compound	symmetry	method	remark	net magnetic moment μ [Bohr magnetons per atom]
Eu2MoO6	I-42m	r²SCAN	the magnetic order is undecided	1.33
ordered RbHg0.5Zn0.5F3	Fm-3m	PBE0	-	0.00
AsTeCl	Amm2	r²SCAN+D4	-	0.00
GaHf4Se4S4	F-43m	GGA-PBE	-	0.00
W3Si6C6N14	P-62m	r²SCAN+rVV10	-	0.00
Pt13Sn3	Im-3m	GGA-PBE	-	0.00
CuBS2	Pca21	r²SCANh	-	0.00
wurtz-kesterite Cu2ZnSiS4	-	r²SCAN	-	0.00
CsAgMg2Te3	P42/mmc	r²SCAN+rVV10	-	0.00
Ni2SiP3	P21	r²SCAN	-	0.00
HF	Cmc21	r²SCAN	-	0.00
PrNi2Ge2	I4/mmm	GGA-PBE	4f moments left out	0.00
MgWO4	Imm2	GGA-PBE	-	0.00
ordered Ba0.5Sr0.5Ga3Te4	R-3m	r²SCAN+rVV10	-	0.00
MnI2·2H2O	Pmmm	r²SCAN+rVV10	-	0.00
Ba3LaBi3	R3c	r²SCAN	-	0.00
NaC4N3	P-1	r²SCAN	-	0.00
Re2B	Fddd	r²SCAN	-	0.00
Li5Cu2Al	R-3m	GGA-PBE	-	0.00
Li2NH	Pnma	GGA-PBE	-	0.00
LiFeMoO4Cl	P21/m	r²SCAN+U	-	0.00
Rb2AgInBr6	R-3	r²SCAN+rVV10	-	0.00
PdCl3	C2/c	r²SCAN+rVV10	-	0.00
AgCl	R3m	r²SCAN	-	0.00
SrBeF4	I41/a	r²SCAN0	-	0.00
BaHgSn	P63mc	r²SCAN+rVV10	-	0.00
YOs2	Fd-3m	r²SCAN	-	0.00
Fe3O2(SO4)2	P-1	r²SCAN+U	-	0.27
Li2Zn(CO3)2	R-3	r²SCAN	-	0.00
Nb3N2	R-3c	r²SCAN	-	0.00
SmMn6Ge6	P6/mmm	r²SCAN	4f moments left out	0.00
Sr4Co2Ti2O11	I4/mmm	r²SCAN	-	0.11